{"formula": "bare W(110) slab", "case": "N atom (in C2H6N; bonded to 2 C, and to 2 W of the surface) of the adsorbed product of the step Ti(NMe2)4 → Ti(NMe2)3* + NMe2*, 0.88 nm⁻² coverage", "xc": "PBEsol ΔSCF on r2SCAN+rVV10 geometries", "remark": "not checked against measurements; the product may have lower forms", "core-level N 1s binding-energy shift (relative to N bonded to 2 C and Ti in gaseous Ti(NMe2)4, after adding the adsorbate-free surface's work function) [eV]": 0.75}
{"formula": "zinc blende Al₀.₆₇Sc₀.₃₃N doped with 2.08% B on the cation sites", "case": "no applied stress, one SQS realization with cell contents Al₃₁Sc₁₆BN₄₈", "xc": "GGA-PBEsol", "remark": "not checked against measurements", "lattice constant a [Å]": 4.517}
{"formula": "the aqueous cleavage of the Hf-O bond of Hf(OH)2F-OHf(OH)3 (a cluster model of HfO2) by HCl", "case": "3 further explicit waters, etchant at 1 mol/L, its parts already together, a path on which the metal first binds the new group", "xc": "ωB97M-V/SMD//B3LYP-D4", "remark": "this method missed its lab check; includes the metal's uptake of water; the metal may hold too few waters; forms with a further bridge, which can be much lower, were left out", "Gibbs energy of the reactant complex relative to the separated reactants (25 °C) [kJ/mol]": -126.1, "Gibbs energy of the first transition state relative to the separated reactants (Hf-Cl forms, 25 °C) [kJ/mol]": -112.7, "Gibbs energy of the intermediate relative to the separated reactants (with the bond whole and a new group other than water on the metal, 25 °C) [kJ/mol]": -157.4, "Gibbs energy of the second transition state relative to the separated reactants (Hf-O breaks, 25 °C) [kJ/mol]": -100.1, "Gibbs energy of the product complex relative to the separated reactants (25 °C) [kJ/mol]": -106.1}
{"formula": "near-interface O interstitial in SiO₂/Si(110)", "case": "0.3 Å into Si, measured from interface 1, 3 Si bonds (q = +2), 2 Si bonds (q = 0)", "xc": "HSE", "remark": "one site in one model; one charge is only metastable; its depth differs with its charge; this method missed its lab check; includes rebonding", "vertical level above valence band of Si (charge +1 to 0) [eV]": 0.90, "relaxation energy after the vertical transition (charge +1 to 0) [eV]": 2.37, "mass-weighted displacement ΔQ between the charge states (+1/0) [amu^½ Å]": 16.6}
{"formula": "ZnGaInO₄", "sg": "P2/m", "case": "F–Li complex (FO–LiZn), ordered cation sublattice, most stable configuration taken separately for each charge state", "xc": "HSE", "remark": "the supercell may bias an open shell's anisotropy; not checked against measurements", "slope of the formation energy with tensile biaxial strain in the (001) plane (charge +1, Fermi level at the valence band top) [meV/%]": -14, "slope of the formation energy with tensile strain under uniaxial stress along [100] (charge +1, Fermi level at the valence band top) [meV/%]": -10}
{"formula": "hydroxylated m-HfO₂(1̄11) termination (per nm²: 2.3 terminal OH, 2.3 μ-OH, 2.3 H₂O)", "case": "surface Hf atom (bonded to 7 O; 2.6 Å below the surface's top heavy atom; one of 9 alike)", "xc": "HSE06 ΔSCF on r2SCAN+rVV10 geometries", "remark": "its lab check passed, but had no case like this; less sure for a transition metal in a compound", "core-level Hf 4f7/2 binding-energy shift (relative to the substrate's own line) [eV]": 0.20}
{"formula": "gaseous AlMe2F", "case": "name: fluorodimethylaluminium", "xc": "ωB97M-V//ωB97X-D3(BJ)", "remark": "not checked against measurements; the ion is at best metastable", "adiabatic electron affinity [eV]": -0.04, "anion vertical detachment energy [eV]": 0.75}
{"formula": "silicon (100)-(2×1) with a single fluorine on each dimer atom", "case": "etch step (*Ge)SiF3 + F(g) → *Ge• + SiF4(g) (F• breaking the last Si-Ge back bond, from the Si side; once the site has reacted with 2 F2; Ge in place of three of the site's Si neighbours), 1.18 nm^2 surface supercell", "xc": "rev-vdW-DF2//r2SCAN+rVV10", "remark": "r2SCAN+rVV10 missed its lab check on barriers; no saddle was found; semilocal DFT tends to lower or remove radicals' barriers", "overall barrier (largest rise from any state to a later one, desorption included) [eV]": 0.37}
{"formula": "methanol adsorbed on clean Pt(111)", "case": "0.94 intact molecules per nm²", "xc": "r2SCAN+rVV10", "shortest bond from adsorbate O to surface Pt [Å]": 2.27, "largest change in C-O bond length on adsorption [Å]": 0.023, "largest change in O-H bond length on adsorption [Å]": 0.008, "largest change in C-H bond length on adsorption [Å]": -0.004}
{"formula": "La atom dissolved interstitially in amorphous Si₃N₄", "case": "Fermi energy at midgap", "xc": "HSE06 on r2SCAN geometries", "remark": "not checked against measurements; a learned potential made the glass; the guest binds to a flaw of the glass in some cells", "most stable charge state [e]": 1}
{"formula": "gas-phase dissociative ionization e⁻ + SiCl2(NMe2)2 → SiCl(NMe2)2 + Cl⁺ + 2 e⁻", "xc": "PBE0-D3(BJ)//ωB97X-D3(BJ)", "remark": "not checked against measurements", "thermochemical threshold energy at 0 K [eV]": 17.79}
{"formula": "GaN(101̄0) with all Ga on-top sites singly occupied by OH and all N on-top sites by H", "case": "band of the antisymmetric Ga-N stretch of NH bonded to three Ga (mixed with the skeletal bend at NH bonded to three Ga; skeletal bend at Ga bonded to three N and O; 11 modes per cell), supercell cross-section 1.0 nm²", "xc": "rev-vdW-DF2", "remark": "less sure, as it couples to atoms that were held", "harmonic wavenumber (intensity-weighted mean) [cm-1]": 576}
{"formula": "bare C54-TiSi2(001)", "case": "reaction MoCp2H2 → MoH2(C5H5)* + C5H5* (MoCp2H2 = bis(cyclopentadienyl)dihydridomolybdenum), 1.57 nm² cell, gas at 10 Pa", "xc": "transition-state theory on r2SCAN+rVV10", "remark": "this method missed its lab check on sticking probabilities; a higher saddle may lie on the way; other bonds change too; the adsorbed molecule has a nearly broken bond; the slab has a lower form; with estimated vibrations", "log10 of the prefactor of the reaction from the adsorbed state in s⁻¹ (250 °C)": 13.6, "log10 of the rate constant of the reaction from the adsorbed state in s⁻¹ (250 °C)": 2.2}
{"formula": "gaseous TiCl4(OMe2)", "case": "name: tetrachloro(dimethyl ether)titanium", "xc": "ωB97M-V//ωB97X-D3(BJ)", "Ti 3d share of the extra electron's orbital in the relaxed anion [%]": 76, "Cl 3p share of the extra electron's orbital in the relaxed anion [%]": 17, "share of the extra electron's orbital in the relaxed anion that lies outside the free atoms' occupied shells [%]": 7, "root-mean-square radius of the extra electron's orbital in the relaxed anion [Å]": 1.3}
{"formula": "SrPd2Ge2", "sg": "I4/mmm", "case": "r2SCAN structure", "xc": "HSE", "product ρλ of resistivity and mean free path (constant mean free path, along a) [×10⁻¹⁶ Ω m²]": 11.0, "product ρλ of resistivity and mean free path (constant mean free path, along c) [×10⁻¹⁶ Ω m²]": 11.7, "product ρλ of resistivity and mean free path (constant mean free path, from the conductivity's mean over directions) [×10⁻¹⁶ Ω m²]": 11.2}
{"formula": "a-In–Ga–Zn–O with cation ratio In:Ga:Zn = 5:1:3", "case": "O atom (bonded to 1 In, 1 Ga and 2 Zn; to 2 In and 1 Ga without the defect; 3.41 Å from the defect) at interstitial H (charge -1; as a hydroxyl; nearest metals In at 2.5 Å, In at 2.6 Å, In at 2.6 Å, In at 2.7 Å and Zn at 3.4 Å)", "xc": "HSE06 on r2SCAN geometries", "remark": "such values missed their lab check; a learned potential made the glass; it may ionize in a larger cell; metals trap two of the electrons, and in HSE06 such forms are almost never as stable as charge +1; includes a lasting rearrangement of the glass", "quadrupole coupling C_Q of ¹⁷O [MHz]": -3.16}
{"formula": "*OSiO → *SiO + *O over Ru(0001)", "xc": "r2SCAN+rVV10//rev-vdW-DF2", "remark": "not checked against measurements", "reaction energy (each species adsorbed separately) [eV]": -0.19}
{"formula": "one Ru atom on suspended single-layer 1H-MoSe₂ containing one Mo vacancy", "xc": "HSE06+rVV10 on r2SCAN+rVV10 geometries", "remark": "the same calculation in r2SCAN+rVV10 missed its lab check", "binding energy (at its deepest site, against the free atom, positive if bound) [eV]": 10.57, "energy relative to an adatom on the pristine sheet (at its deepest site) [eV]": -8.39}
{"formula": "Br⁻ formation from gaseous CrOBr by electron-induced ion-pair dissociation, leaving CrO⁺", "xc": "ωB97M-V//ωB97X-D3(BJ)", "remark": "not checked against measurements", "thermochemical threshold energy at 0 K [eV]": 8.43}
{"formula": "AlSb", "sg": "F-43m", "case": "interstitial As", "xc": "HSE", "remark": "a lower state may be missing; a charge may not be stable; this method missed its lab check on levels", "emission width at 300 K (electron capture at charge 0) [eV]": 0.23}
{"formula": "step Al(acac)Cl₂_ad → Al(acac)Cl_ad + Cl_ad on the Al/Ir-terminated IrAl(110) slab", "case": "acac: acetylacetonate", "xc": "harmonic transition-state theory on r2SCAN+rVV10//rev-vdW-DF2", "remark": "the same calculation in rev-vdW-DF2 missed its lab check on barriers", "log10 of the forward rate constant in s⁻¹ (200 °C)": 8.9, "log10 of the forward rate constant in s⁻¹ (300 °C)": 9.6, "log10 of the forward rate constant in s⁻¹ (400 °C)": 10.0, "log10 of the backward rate constant in s⁻¹ (300 °C, per site at unit coverages)": 6.6, "log10 of the reaction probability per collision from the gas (300 °C)": 0.0}
{"formula": "a-InZnO (In:Zn = 1:1)", "case": "H atom (neighbours In at 1.79 Å (which has 4 O), In at 2.29 Å (5 O); nearest O at 2.93 and 2.99 Å) at an O vacancy holding one H (charge +1; as H on metal; the missing O was bonded to 2 In and 1 Zn; nearest metals In at 2.0 Å, Zn at 2.1 Å, In at 2.2 Å, In at 3.1 Å and Zn at 3.7 Å)", "xc": "HSE06 on r2SCAN geometries", "remark": "such values missed their lab check, which had only other elements; a learned potential made the glass", "quadrupole coupling C_Q of ²H [MHz]": 0.059, "field-gradient asymmetry η": 0.14}
{"formula": "tetragonal WSi2", "sg": "I4/mmm", "case": "(100) top surface, current along [010], single crystal with fully diffuse surfaces", "xc": "r2SCAN + a Boltzmann size-effect model", "remark": "not checked against measurements; its bulk resistivity comes from a calculation that missed its lab check", "thin-film resistivity at 295 K (5 nm thick) [μΩ cm]": 53.9, "thin-film resistivity at 295 K (10 nm thick) [μΩ cm]": 36.1, "thin-film resistivity at 295 K (20 nm thick) [μΩ cm]": 25.8}
{"formula": "near-surface O out-diffusion in Al(111)", "case": "2.0 O atoms/nm², from the most stable subsurface site within 2.15 Å of the surface to the most stable surface site", "xc": "BEEF-vdW + harmonic transition-state theory on rescaled rev-vdW-DF2 geometries and vibrations", "log10 of the rate constant in s⁻¹ (200 °C)": 2.0, "log10 of the rate constant in s⁻¹ (300 °C)": 4.0, "log10 of the rate constant in s⁻¹ (400 °C)": 5.3}
{"formula": "vacancy-compensated Lu-doped Pca2₁ Hf₀.₅Zr₀.₅O₂, Lu on 18.8% of cation sites and vacancies on 4.69% of O sites", "case": "no applied stress, one SQS realization with cell contents Hf₁₃Zr₁₃Lu₆O₆₁", "xc": "r2SCAN+rVV10", "remark": "the polar phase is strongly distorted", "mean Bader charge of Lu [e]": 2.22, "mean Bader charge of Hf [e]": 2.72, "mean Bader charge of Zr [e]": 2.68, "mean Bader charge of O [e]": -1.37}
{"formula": "thermal ALD of CoAl on Al/Co-terminated CoAl(110) from Co(iPr-amd)2, then AlCl3, then H2", "case": "doses: 10 Pa for 2 s then 100 Pa for 10 s then 100 Pa for 10 s, with 5 s purges, iPr-amd: N,N'-diisopropylacetamidinate", "xc": "a mean-field microkinetic model on optB88-vdW//rev-vdW-DF2 (worse than guessing on published processes)", "remark": "this model missed its lab check; the precursor already loosens a ligand as it lands; the model has no sink for the precursor's carbon, so any that stays limits growth; no growth of CoAl, with solid AlN favoured; that may be false, as this functional puts deposition too far uphill; not yet steady", "net Al growth per cycle (100 °C) [atoms/nm²]": 0.00, "net Co growth per cycle (100 °C) [atoms/nm²]": 0.010, "net Al growth per cycle (200 °C) [atoms/nm²]": -0.019, "net Co growth per cycle (200 °C) [atoms/nm²]": 0.054}
{"formula": "gaseous RuEt", "case": "name: ethylruthenium", "xc": "ωB97M-V//ωB97X-D3(BJ)", "remark": "spin-contaminated", "Ru 5s share of the extra electron's orbital in the relaxed anion [%]": 80, "Ru 4d share of the extra electron's orbital in the relaxed anion [%]": 13, "share of the extra electron's orbital in the relaxed anion that lies outside the free atoms' occupied shells [%]": 5, "root-mean-square radius of the extra electron's orbital in the relaxed anion [Å]": 2.5}
{"formula": "the gas-phase ion-pair formation e⁻ + NbCl5(CO) → NbCl5⁻ + CO⁺ + e⁻", "xc": "PBE0-D3(BJ)//ωB97X-D3(BJ)", "remark": "not checked against measurements", "thermochemical threshold energy at 0 K [eV]": 11.21}
{"formula": "vacancy-compensated Mg-doped Pca2₁ HfO₂, Mg on 9.38% of cation sites and vacancies on 4.69% of O sites", "case": "fully relaxed, one Hf₂₉Mg₃O₆₁ special quasirandom structure (SQS), single-domain, x_1 along the long axis and x_3 along P, with P referenced to fluorite", "xc": "GGA-PBEsol", "remark": "not checked against measurements", "elastic constant C44 [GPa]": 62, "elastic constant C55 [GPa]": 60, "elastic constant C66 [GPa]": 88}
{"formula": "a-In–Ga–Zn–O with cation ratio In:Ga:Zn = 3:1:2", "case": "In atom (bonded to 5 O; 3.68 Å from the defect) at an O vacancy (charge +2; the missing O was bonded to 1 In and 2 Zn; nearest metals Zn at 2.2 Å, In at 2.6 Å, Zn at 2.9 Å, Zn at 3.2 Å and In at 3.2 Å)", "xc": "LAK on r2SCAN geometries", "remark": "such values missed their lab check, which had only other elements; a learned potential made the glass", "quadrupole coupling C_Q of ¹¹⁵In [MHz]": 324}
{"formula": "L21 AlTiCu₂", "case": "after r2SCAN structural relaxation", "xc": "LAK + Boltzmann transport with a constant relaxation time", "remark": "the same calculation in r2SCAN missed its lab check on Hall coefficients for a constant mean free path", "ordinary weak-field Hall coefficient at 295 K (negative if electron-like) [×10⁻¹⁰ m³/C]": -2.05}
{"formula": "NiBr₂", "sg": "R3̄m", "xc": "RPBE//rev-vdW-DF2", "remark": "not checked against measurements; open d shells are described poorly without a U", "harmonic enthalpy of formation at 298 K (from solid Ni and Br2 gas at 1 bar) [eV/atom]": -0.363}